r²SCAN gives c-Ge (Fd-3m) at a substitutional Cd doping level of 3.4×10²⁰ cm⁻³ (atomic fraction 0.781%) (regular array of uncharged dopant atoms, r2SCAN-optimized cell of the undoped host, site point group -43m) (remark: not checked against measurements) a mean nearest-neighbor distance of Cd of 2.532 Å, a displacement of Cd from the lattice site of 0.00 Å and a mean nearest-neighbor distance of the replaced atom in the undoped host of 2.458 Å. r²SCAN predicts that AlSb (F-43m) with Cd on 6.25% of the Al sites (1.1×10²¹ cm⁻³) (periodic array of neutral dopants, at the undoped r2SCAN+rVV10 lattice, site symmetry -43m) (remark: not checked against measurements) has a mean nearest-neighbor distance of Cd of 2.761 Å, a displacement of Cd from the lattice site of 0.00 Å and a mean nearest-neighbor distance of the replaced atom in the undoped host of 2.667 Å.